DFT results

With LAK on r2SCAN geometries, we obtain for an O atom (bonded to 1 Ga and 2 Zn; 3.34 Å from the defect) at an O vacancy holding two H (charge 0; as two H on metals; the missing O was bonded to 1 Ga and 2 Zn; nearest metals Zn at 1.7 Å, Ga at 2.2 Å, Zn at 2.6 Å, Zn at 3.3 Å and Ga at 3.7 Å) in low-density a-InGaZnO<sub>4</sub> (ρ = 5.53 g/cm³) (remark: such values missed their lab check; a learned potential made the glass; includes a lasting rearrangement of the glass) a C_Q(¹⁷O) of 5.20 MHz.